DFT results

Within r2SCAN meta-GGA, an O atom (bonded to 2 In and 1 Zn; 2.98 Å from the defect) at an O vacancy (charge 0; the missing O was bonded to 3 In and 1 Zn; nearest metals In at 1.8 Å, Zn at 1.8 Å, In at 2.5 Å, In at 3.1 Å and Zn at 3.6 Å) in amorphous In-Ga-Zn-O (In:Ga:Zn = 4:2:3) (remark: such values missed their lab check; a learned potential made the glass; the sign means little, as η is near 1) is found to have a quadrupole coupling C_Q of ¹⁷O of -3.24 MHz and a field-gradient asymmetry η of 0.97.
Ga₀.₇₅Sc₀.₂₅N with 2.08% cation-site Gd doping in the layered-hexagonal (h-BN-type) phase, layers held planar (stress-free, Ga₃₅Sc₁₂GdN₄₈ SQS supercell, one configuration) was studied in HSE06 on r2SCAN+rVV10 geometries (remark: not checked against measurements; 4f levels left out), where its highest filled level relative to the wurtzite phase's (aligned at the anions) equals 0.83 eV and its lowest empty level relative to the wurtzite phase's (aligned at the anions) equals -0.09 eV.
Cr on a lattice site (CrC) in C (Fd-3m, #227) (charge state 0, 2 unpaired spins, defect concentration 1e20 cm⁻³) was studied in r2SCAN + T-matrix and Boltzmann transport (remark: this method missed its lab check; leaves out scattering by the defect's spin or reorientation), where its lattice thermal conductivity at 300 K (free paths limited by boundaries to 20 nm) equals 61.9 W/(m K), its lattice thermal conductivity at 300 K (free paths limited by boundaries to 100 nm) equals 163 W/(m K) and its lattice thermal conductivity at 300 K (free paths limited by boundaries to 1000 nm) equals 307 W/(m K).
Within PBE0-D3(BJ)//ωB97X-D3(BJ), gaseous TeO3 (name: tellurium trioxide) (remark: not checked against measurements) is found to have a vertical ionization energy of 12.25 eV, an adiabatic ionization energy of 11.30 eV, a vertical electron affinity of 2.51 eV and an anion vertical detachment energy of 4.44 eV.
Within rev-vdW-DF2, the band of the symmetric C-H stretch of CH3 bonded to Si (3 modes per cell) at the reacting site after the step N-H* + SiMe3(NMe2) → N-SiMe3* + HNMe2 on Si(100)-(2×1) with 0.5 ML NH₂ and 0.5 ML H (one of each on every dimer, NH₂ all on one side of the row) (A_cell = 1.2 nm²) (remark: the product may have lower forms) is found to have a mean length of the stretching bonds of 1.103 Å.
oxygen vacancy (V_O) close to the interface between amorphous HfO₂ and amorphous InGaZnO₄ (5.6 Å into the amorphous HfO2 from interface 2, total charge +2, reaction: H in the O vacancy + H on a nearby anion → the vacancy + H2) was studied in HSE06 hybrid DFT (remark: one path at one site in one model; the H2 is bound to the site; an end point may not be fully relaxed; may include a change elsewhere in the stack; more than one step, with one saddle converged; the path dips below its end; not checked against measurements), where its reverse barrier equals 0.70 eV.
Within ωB97M-V//r2SCAN+rVV10, the reaction C3H7Cl2Si* + H* → C3H8 + Cl2Si* at a full inhibitor layer of trichloro(propyl)silane (bound by Si(nPr)Cl3 + H* → SiC3H7Cl2* + HCl; 2.7 per nm²) on amorphous Al₂O₃ surface with an OH density of 7.2 nm⁻² (slab cell with a surface area of 1.11 nm²) (remark: r2SCAN+rVV10 missed its lab check on layers' densities and losses; one patch of a glass that a learned potential made; the slab has a lower form) is found to have a reaction energy (to the adsorbed products) of 2.37 eV, a reaction energy (to the separated products) of 2.42 eV and a desorption energy of the gaseous product of 0.05 eV.
Within HSE06 hybrid DFT, near-interface oxygen vacancy in a-SiO₂/a-InGaZnO₄, structural model 2 (3.4 Å into the amorphous InGaZnO4 from interface 2, total charge +1, reaction: H in the O vacancy → the vacancy + H on a nearby anion) (remark: one path at one site in one model; an end point may not be fully relaxed; not checked against measurements) is found to have a forward barrier of 1.38 eV, a reverse barrier of 1.35 eV and a reaction energy (final less initial state) of 0.03 eV.
Within PBE0-D3(BJ)/SMD//B3LYP-D4, the aqueous cleavage of the Si-C bond of Si(OH)3-CH2SiH3 (a cluster model of SiC or SiCO) by water (3 further explicit waters, in pure water, associative path) (remark: this method missed its lab check; the change with temperature is unreliable) is found to have a log10 of the Eyring rate per bond in s⁻¹ (80 °C, in pure water) of -14.6 and a log10 of the Eyring rate per bond in s⁻¹ (160 °C, in pure water) of -11.2.
the aqueous cleavage of the Si-Si bond of SiH(SiH3)2-SiH3 (a cluster model of silicon) by HF (3 further explicit waters, etchant at 1 mol/L, an alternative to the lowest path found, associative path) was studied in ωB97M-V/C-PCM//B3LYP-D4 (remark: this method missed its lab check), where its Gibbs energy barrier at 25 °C (largest rise from the reactants or any minimum reached first) equals 128.8 kJ/mol.
Within harmonic transition-state theory on optB88-vdW//rev-vdW-DF2, the elementary step AlH(CH₃)₂Cl* + CoCl* → AlH(CH₃)Cl* + Co(CH₃)Cl* on Al/Co-terminated CoAl(110) (remark: the same calculation in rev-vdW-DF2 missed its lab check on barriers; the program warned about an electronic state; a lower minimum lies just before the saddle; only an estimate, as no saddle converged; further bonds break past the saddle) is found to have a log10 of the forward rate constant in s⁻¹ (200 °C, per site at unit coverages) of 3.4, a log10 of the forward rate constant in s⁻¹ (300 °C, per site at unit coverages) of 4.8 and a log10 of the forward rate constant in s⁻¹ (400 °C, per site at unit coverages) of 5.8.
Within DD-PBE0, a substitutional nitrogen impurity (N_O) in amorphous In-Ga-Zn-O of composition In:Ga:Zn = 1:2:1 (original O-site coordination: 1 Ga + 2 In at 1.86, 2.06 and 2.16 Å, respectively) (remark: a learned potential made the glass; not checked against measurements, and a related check on crystals missed; a single hole may be bound too weakly; one site in one model; may include the glass's own relaxation) is found to have an effective correlation energy U of 0.43 eV.
the gas-phase reaction Zn(C2H5)Cl → ZnCl + C2H5 was studied in a collision-limit estimate on ωB97M-V//PBE0-D3(BJ) with Lindemann falloff (remark: not checked against measurements), where its log10 of an upper bound on the rate constant in s⁻¹ (300 °C, in 100 Pa of N2) equals -8.3.
the loss of one H atom from adsorbed CH₃CHO to the W(110) surface, leaving CH₃CO* and H* was studied in optB88-vdW//rev-vdW-DF2 (remark: the same calculation in rev-vdW-DF2 missed its lab check), where its activation barrier from the adsorbed reactant equals 0.26 eV and its energy of the transition state relative to the gas-phase reactant equals -1.88 eV.
A C atom (in C5H5; bonded to H and 2 C, and to Mo of the surface) of the adsorbed product of the step RuCp2 → Ru(C5H5)* + C5H5* on adsorbate-free Mo (110) facet (adsorbed at a surface density of 0.89 × 10¹⁴ per cm²) was studied in r2SCAN ΔSCF on r2SCAN+rVV10 geometries (remark: its lab check passed, but had no case like this; the product may have lower forms), where its core-level C 1s binding energy (from the Fermi level, calibrated to one measured line) equals 284.05 eV.
Within r2SCAN on HSE06 geometries, interstitial Ti in monoclinic HfO2 (P21/c) (charge +1, spin 1/2, about Ci symmetry, nucleus: Hf with 7 O at 2.03 to 2.25 Å, 4.95 Å from the atom with the most spin, mean of 2 alike) (remark: hardly checked against measurements for such a metal; the isotropic part lacks core polarization) is found to have an isotropic ¹⁷⁷Hf hyperfine coupling a of 4.38 MHz and an axial ¹⁷⁷Hf hyperfine coupling b (A∥ = a + 2b) of 0.36 MHz.
Within HSE06 on r2SCAN geometries, an H atom (neighbours Zn at 1.65 Å (which has 3 O), Zn at 1.76 Å (3 O); nearest O at 2.75 and 2.88 Å) at an O vacancy holding two H (charge 0; as two H on metals; the missing O was bonded to 4 Zn; nearest metals Zn at 1.9 Å, Zn at 2.0 Å, Zn at 2.1 Å, Zn at 2.1 Å and Zn at 3.7 Å) in amorphous In-Ga-Zn oxide (In:Ga:Zn = 1:1:4) (remark: such values missed their lab check, which had only other elements; a learned potential made the glass; includes a lasting rearrangement of the glass) is found to have a quadrupole coupling C_Q of ²H of 0.073 MHz and a field-gradient asymmetry η of 0.18.
gaseous SbCl2(NMe2) (name: dichloro(dimethylamido)antimony) was studied in B2GP-PLYP-D3(BJ)//ωB97X-D3(BJ) (remark: not checked against measurements), where its vertical ionization energy equals 8.82 eV, its adiabatic ionization energy equals 8.13 eV, its adiabatic electron affinity equals 1.42 eV and its anion vertical detachment energy equals 2.86 eV.
dissociative electron ionisation of isolated Mo(PH₃) (products: Mo, PH₃⁺, 2 e⁻) was studied in PBE0-D3(BJ)//ωB97X-D3(BJ) (remark: not checked against measurements; a species has a lower, rearranged form), where its thermochemical threshold energy at 0 K equals 9.94 eV.
Within DFT (PBEsol), tetragonal (P42/nmc) ZrO2 with Ba on 6.25% of the cation sites and compensating vacancies on 3.12% of the O sites (clamped to the polar phase's (111) plane at 0% biaxial strain, in its own lowest orientation, one quasi-random Zr30Ba2O62 cell) (remark: the same calculation in r2SCAN+rVV10 missed its lab check; the tetragonal cell is distorted, and is tetragonal only on average) is found to have a mean static permittivity (at fixed strain) of 38.2, a static permittivity normal to the film (at fixed strain, with its fourfold axis at about 55° to the film's normal) of 30.4, a lowest principal static permittivity (at fixed strain) of 27.6, a middle principal static permittivity (at fixed strain) of 33.9 and a highest principal static permittivity (at fixed strain) of 53.0.
A self-supporting film (orientation (100), thickness 3.08 nm) of Ir (Fm-3m, #225) (thickness 16 ML, temperature 300 K, current direction [001]) was studied in PBEsol on rescaled r2SCAN geometries (remark: not checked against measurements), where its ballistic conductance per width equals 68.3 G₀/nm, its ballistic conductance per cross-sectional area equals 1.73 ×10¹⁵ S/m², its ratio to the bulk's ballistic conductance per area equals 0.839 and its ratio to the bulk's conductivity (at the same constant relaxation time) equals 0.700.
An O atom (bonded to 2 Ga and 1 Zn; 3.94 Å from the defect) at interstitial H (charge -1; as a hydroxyl; nearest metals Ga at 2.4 Å, In at 2.5 Å, In at 2.7 Å, In at 2.9 Å and In at 3.1 Å) in InGaZnO₄ with an amorphous structure was studied in HSE06 on r2SCAN geometries (remark: such values missed their lab check; a learned potential made the glass; metals trap two of the electrons, and in HSE06 such forms are almost never as stable as charge +1; includes a lasting rearrangement of the glass), where its quadrupole coupling C_Q of ¹⁷O equals 5.72 MHz.
Within ωB97M-V//ωB97X-D3(BJ), ion-pair production in the gas phase (e + InCl₂(NH₂) → InCl₂⁺ + NH₂⁻ + e) (remark: not checked against measurements) is found to have a thermochemical threshold energy at 0 K of 10.37 eV.
An In atom (bonded to 6 O; 3.72 Å from the defect) at interstitial H (charge -1; as H on metal; nearest metals Zn at 1.6 Å, In at 1.9 Å, In at 2.9 Å, Zn at 3.1 Å and In at 3.5 Å) in a-In-Zn-O (cation ratio In:Zn = 5:1) was studied in LAK on r2SCAN geometries (remark: such values missed their lab check, which had only other elements; a learned potential made the glass; usually not the lowest form at this charge), where its quadrupole coupling C_Q of ¹¹⁵In equals 251 MHz.
a V_O+2H complex in a-InGaZnO (In:Ga:Zn = 1:3:2) (mean across sites) was studied in HSE06 + transition-state theory with r2SCAN prefactors (remark: a learned potential made the glass; not checked against measurements), where its log10 of the lowest-barrier hop's rate per second (charge 0, H moves among the metals, at 100 °C) equals 4.7, its log10 of the lowest-barrier hop's rate per second (charge 0, H moves among the metals, at 250 °C) equals 6.6 and its log10 of the lowest-barrier hop's rate per second (charge 0, H moves among the metals, at 400 °C) equals 8.1.
Within transition-state theory on HSE06-D3(BJ)//r2SCAN+rVV10, the reaction H2S(g) → SH* + H* (dissociative adsorption; SH goes to the In atom and H to the P atom) at the two atoms of one dimer (bare In and bare P) on adsorbate-free InP(001) in the 2×4 mixed-dimer structure (lateral cell area of 2.77 nm²) (remark: r2SCAN+rVV10 missed its lab check on barriers) is found to have a log10 of the rate of crossing the barrier in s⁻¹ (from the gas at 1 Torr, per free site, 400 °C) of 4.2, a log10 of the rate of crossing the barrier in s⁻¹ (from the gas at 1 Torr, per free site, 550 °C) of 4.0, a log10 of the rate of crossing the barrier in s⁻¹ (from the gas at 1 Torr, per free site, 700 °C) of 3.8, a log10 of the rate constant of crossing the barrier in s⁻¹ (from the adsorbed state, 400 °C) of 9.4, a log10 of the rate constant of crossing the barrier in s⁻¹ (from the adsorbed state, 550 °C) of 9.8 and a log10 of the rate constant of crossing the barrier in s⁻¹ (from the adsorbed state, 700 °C) of 10.0.
Within r2SCAN+rVV10, the reaction Si-N + NH3 → Si-NH2 + H-N of one molecule with one Si-N bond in amorphous hydrogenated silicon carbonitride (a-SiCN:H) containing 21 at.% hydrogen (Si₄₆N₃₂C₂₆H₂₈ model) (one representative 1.81 Å bond, attacked Si coordinated by 3 N and 1 C, leaving N by 3 Si at 113° and 121° to that bond) (remark: the glass is a bond-switching model; other bonds change too; this glass's gap and easiest reactions may be those of defects) is found to have a zero-point correction to the reaction energy (from the free gas and the empty glass) of 0.16 eV.
Within ωB97M-V//ωB97X-D3(BJ), the dissociative attachment process e + SiHClBr → Cl⁻ + SiHBr in the gas phase (remark: not checked against measurements) is found to have a thermochemical threshold energy at 0 K of -0.35 eV.
a Si dangling bond (backed by two Si and one O) near the interface of HfO2/SiO2 on Si(001) (0.6 Å into the Si from interface 1, the upper (001) face of Si against SiO2, total charge 0, reaction: Si-H → bare Si + H in a nearby bond) was studied in r2SCAN meta-GGA (remark: one path at one site in one model; the products have a lower arrangement; the same calculation in HSE06 missed its lab check), where its reverse barrier equals 0.67 eV and its reaction energy (final less initial state) equals 2.34 eV.
A C atom (in C2CoNO3; bonded to O and Co, and to Rh of the surface; one of 2 alike) of reacted Co(CO)3(NO) (split into C2CoNO3 (on Rh) and CO (on Rh)) on bare Rh(111) (coverage 1.01 per nm²) was studied in r2SCAN+rVV10 (remark: other products may be lower), where its bond length C-O equals 1.17 Å, its bond length C-Co equals 1.93 Å, its bond length C-Rh (to the surface) equals 1.94 Å and its height above the adsorbate-free surface's top heavy atom equals 2.1 Å.
The P-S complex formed by replacing two Cu atoms with one P and one S in Cu (Fm-3m, #225) (108 atoms in the defect-free supercell) was studied in RPBE on rescaled r2SCAN geometries (remark: not checked against measurements; the two sharing one site, which wasn't tried, may be lower; only an order of magnitude, with no vibrational entropy), where its log10 of the equilibrium pairing constant (the pairs' concentration over the product of the lone atoms', all per host atom, in dilute solution at 100 °C) equals 3.3 and its log10 of the equilibrium pairing constant (the pairs' concentration over the product of the lone atoms', all per host atom, in dilute solution at 400 °C) equals 2.3.
Within scalar-relativistic r2SCAN, an isolated pair of neutral Li and Ne atoms (lowest electronic state found, classical scattering by the repulsive part of the potential, Li striking Ne at rest, by laboratory energy) (remark: not checked against measurements) is found to have a nuclear stopping cross section (at 134 eV) of 59.9 eV Å², a nuclear stopping cross section (at 403 eV) of 71.7 eV Å², a nuclear stopping cross section (at 1344 eV) of 77.0 eV Å² and a nuclear stopping cross section (at 4032 eV) of 69.8 eV Å².